We ran DFT (r2SCAN) on an O atom (bonded to 1 In, 1 Ga and 2 Zn; 3.32 Å from the defect) at an O vacancy (charge +2; the missing O was bonded to 2 In and 1 Zn; nearest metals In at 2.2 Å, Zn at 2.3 Å, In at 2.4 Å, Ga at 3.2 Å and In at 3.5 Å) in amorphous InGaZnO4 of low density (4.75 g/cm³) (remark: not checked against measurements; a learned potential made the glass; includes a lasting rearrangement of the glass; without the cell's charged background, about 0.2 eV higher per unit of positive charge; with the core hole its sign may differ) and found that its initial-state O 1s binding energy relative to the average for oxygen in the defect-free film is 0.81 eV and its initial-state chemical shift of the O 1s XPS binding energy from the same atom's defect-free value is 0.28 eV.